First-principles data

HgCdAsBr (space group Pmma) was studied in r2SCAN+rVV10 shifted to the HSE06 gap, where its long-wavelength limit of the optical refractive index n∞ equals 2.52, its high-frequency dielectric constant equals 6.37, its optical constant n at 589 nm equals 2.82, its birefringence Δn at long wavelengths equals 0.075, its optical anisotropy Δn (589 nm) equals 0.172 and its direct absorption edge (α = 1 μm⁻¹) equals 2.34 eV.
Within r2SCAN+rVV10 shifted to the HSE06 gap, KPuSe₄ (space group P4/nbm) is found to have a long-wavelength limit of the optical refractive index n∞ of 2.64, a high-frequency dielectric constant of 6.96, an optical constant n at 589 nm of 2.73, a birefringence Δn at long wavelengths of 0.622, an optical anisotropy Δn (589 nm) of 0.589 and a direct absorption edge (α = 1 μm⁻¹) of 1.80 eV.
Within r2SCAN shifted to the HSE06 gap, Lu(SeO₃)Cl (space group Pnma) is found to have a long-wavelength limit of the optical refractive index n∞ of 1.82, a high-frequency dielectric constant of 3.30, an optical constant n at 589 nm of 1.85, a birefringence Δn at long wavelengths of 0.091, an optical anisotropy Δn (589 nm) of 0.098 and an Abbe's number of 42.
Within r2SCAN+rVV10 shifted to the HSE06 gap, ordered Cs₀.₅Rb₀.₅TlCl₄ (space group I-4) is found to have a long-wavelength limit of the optical refractive index n∞ of 1.74, a high-frequency dielectric constant of 3.03, an optical constant n at 589 nm of 1.79, a birefringence Δn at long wavelengths of 0.017, an optical anisotropy Δn (589 nm) of 0.018 and an Abbe's number of 21.
Within r2SCAN shifted to the HSE06 gap, K₂PbHgF₈ (space group P2/m) is found to have a long-wavelength limit of the optical refractive index n∞ of 1.53, a high-frequency dielectric constant of 2.35, an optical constant n at 589 nm of 1.55, a birefringence Δn at long wavelengths of 0.085, an optical anisotropy Δn (589 nm) of 0.090 and an Abbe's number of 41.
Within r2SCAN shifted to the HSE06 gap with spin–orbit coupling, PH₄At (space group P4/nmm) is found to have a long-wavelength limit of the optical refractive index n∞ of 2.22, a high-frequency dielectric constant of 4.91, an optical constant n at 589 nm of 2.36, a birefringence Δn at long wavelengths of 0.043, an optical anisotropy Δn (589 nm) of 0.052 and an Abbe's number of 11.
Within r2SCAN+rVV10 shifted to the HSE06 gap, Tl₂CuSnS₄ (space group I-4) is found to have a long-wavelength limit of the optical refractive index n∞ of 3.14, a high-frequency dielectric constant of 9.85, an optical constant n at 589 nm of 2.90, a birefringence Δn at long wavelengths of 0.709, an optical anisotropy Δn (589 nm) of 0.468 and a direct absorption edge (α = 1 μm⁻¹) of 1.24 eV.
Cs2Se2O5 (space group Cm) was studied in r2SCAN+rVV10 shifted to the HSE06 gap, where its long-wavelength limit of the optical refractive index n∞ equals 1.76, its high-frequency dielectric constant equals 3.10, its optical constant n at 589 nm equals 1.79, its birefringence Δn at long wavelengths equals 0.139, its optical anisotropy Δn (589 nm) equals 0.148 and its Abbe's number equals 35.
K₃Cd₂SbO₆ (space group C2/m) was studied in r2SCAN shifted to the HSE06 gap, where its long-wavelength limit of the optical refractive index n∞ equals 1.86, its high-frequency dielectric constant equals 3.44, its optical constant n at 589 nm equals 1.89, its birefringence Δn at long wavelengths equals 0.067, its optical anisotropy Δn (589 nm) equals 0.075 and its Abbe's number equals 31.
Within r2SCAN+rVV10 shifted to the HSE06 gap, Rb2HgAuCl6 (space group C2/m) is found to have a long-wavelength limit of the optical refractive index n∞ of 2.01, a high-frequency dielectric constant of 4.04, an optical constant n at 589 nm of 1.93, a birefringence Δn at long wavelengths of 0.222, an optical anisotropy Δn (589 nm) of 0.079 and a direct absorption edge (α = 1 μm⁻¹) of 1.49 eV.
Within r2SCAN shifted to the HSE06 gap, Mg2SiS4 (space group I-42m) is found to have a long-wavelength limit of the optical refractive index n∞ of 2.01, a high-frequency dielectric constant of 4.06, an optical constant n at 589 nm of 2.07, a birefringence Δn at long wavelengths of 0.031, an optical anisotropy Δn (589 nm) of 0.031 and an Abbe's number of 26.
Fr₂LiAl₃F₁₂ (space group R-3m) was studied in r2SCAN shifted to the HSE06 gap, where its long-wavelength limit of the optical refractive index n∞ equals 1.47, its high-frequency dielectric constant equals 2.17, its optical constant n at 589 nm equals 1.48, its birefringence Δn at long wavelengths equals 0.001, its optical anisotropy Δn (589 nm) equals 0.001 and its Abbe's number equals 110.
Sr3Sc2O5Br2 (space group I4/mmm) was studied in r2SCAN+rVV10 shifted to the HSE06 gap, where its long-wavelength limit of the optical refractive index n∞ equals 1.90, its high-frequency dielectric constant equals 3.61, its optical constant n at 589 nm equals 1.93, its birefringence Δn at long wavelengths equals 0.001, its optical anisotropy Δn (589 nm) equals 0.001 and its Abbe's number equals 42.
C14H10Cl4 (space group P21) was studied in r2SCAN+rVV10 shifted to the HSE06 gap, where its long-wavelength limit of the optical refractive index n∞ equals 1.80, its high-frequency dielectric constant equals 3.23, its optical constant n at 589 nm equals 1.84, its birefringence Δn at long wavelengths equals 0.036, its optical anisotropy Δn (589 nm) equals 0.040 and its Abbe's number equals 26.
NaLaSe4 (space group P4/nbm) was studied in r2SCAN+rVV10 shifted to the HSE06 gap, where its long-wavelength limit of the optical refractive index n∞ equals 2.67, its high-frequency dielectric constant equals 7.10, its optical constant n at 589 nm equals 2.97, its birefringence Δn at long wavelengths equals 0.533, its optical anisotropy Δn (589 nm) equals 0.737 and its direct absorption edge (α = 1 μm⁻¹) equals 2.31 eV.
C5H6N4O (space group P21) was studied in r2SCAN+rVV10 shifted to the HSE06 gap, where its long-wavelength limit of the optical refractive index n∞ equals 1.89, its high-frequency dielectric constant equals 3.57, its optical constant n at 589 nm equals 1.99, its birefringence Δn at long wavelengths equals 0.393, its optical anisotropy Δn (589 nm) equals 0.479 and its Abbe's number equals 9.1.
Within r2SCAN shifted to the HSE06 gap, sodium rhodizonate (NaC₃O₃) is found to have a long-wavelength limit of the optical refractive index n∞ of 2.45, a high-frequency dielectric constant of 6.02, an optical constant n at 589 nm of 2.35, a birefringence Δn at long wavelengths of 1.268, an optical anisotropy Δn (589 nm) of 1.660 and a direct absorption edge (α = 1 μm⁻¹) of 1.61 eV.
iridium sesquisulfide (Ir₂S₃) (space group Pbcn) was studied in r2SCAN shifted to the HSE06 gap, where its long-wavelength limit of the optical refractive index n∞ equals 3.77, its high-frequency dielectric constant equals 14.2, its optical constant n at 589 nm equals 4.70, its birefringence Δn at long wavelengths equals 0.177, its optical anisotropy Δn (589 nm) equals 0.621 and its direct absorption edge (α = 1 μm⁻¹) equals 2.07 eV.
Within r2SCAN+U shifted to the HSE06 gap, Ba₂CoO₄ (space group P2₁/c) is found to have a long-wavelength limit of the optical refractive index n∞ of 2.03, a high-frequency dielectric constant of 4.13, an optical constant n at 589 nm of 2.13, a birefringence Δn at long wavelengths of 0.066, an optical anisotropy Δn (589 nm) of 0.075 and an Abbe's number of 12.
layered LiFe(SO₄)(OH) was studied in r2SCAN+U shifted to the HSE06 gap, where its long-wavelength limit of the optical refractive index n∞ equals 1.67, its high-frequency dielectric constant equals 2.78, its optical constant n at 589 nm equals 1.68, its birefringence Δn at long wavelengths equals 0.013, its optical anisotropy Δn (589 nm) equals 0.011 and its Abbe's number equals 59.
Ba₂SrFe₂O₆ (space group I4/mmm) was studied in r2SCAN+U shifted to the HSE06 gap, where its long-wavelength limit of the optical refractive index n∞ equals 2.06, its high-frequency dielectric constant equals 4.24, its optical constant n at 589 nm equals 2.13, its birefringence Δn at long wavelengths equals 0.071, its optical anisotropy Δn (589 nm) equals 0.094 and its Abbe's number equals 19.
K2Mg2SbP (space group P4mm) was studied in r2SCAN+rVV10 shifted to the HSE06 gap, where its long-wavelength limit of the optical refractive index n∞ equals 2.57, its high-frequency dielectric constant equals 6.59, its optical constant n at 589 nm equals 2.92, its birefringence Δn at long wavelengths equals 0.041, its optical anisotropy Δn (589 nm) equals 0.066 and its direct absorption edge (α = 1 μm⁻¹) equals 2.01 eV.
ordered Cs₀.₅Rb₀.₅CuF₄ (space group I-4) was studied in r2SCAN shifted to the HSE06 gap, where its long-wavelength limit of the optical refractive index n∞ equals 1.60, its high-frequency dielectric constant equals 2.55, its optical constant n at 589 nm equals 1.63, its birefringence Δn at long wavelengths equals 0.257, its optical anisotropy Δn (589 nm) equals 0.291 and its Abbe's number equals 26.
Within r2SCAN+rVV10 shifted to the HSE06 gap, (C₄H₄N₂)(C₂I₂F₄) (space group P-1) is found to have a long-wavelength limit of the optical refractive index n∞ of 1.78, a high-frequency dielectric constant of 3.17, an optical constant n at 589 nm of 1.82, a birefringence Δn at long wavelengths of 0.445, an optical anisotropy Δn (589 nm) of 0.501 and an Abbe's number of 24.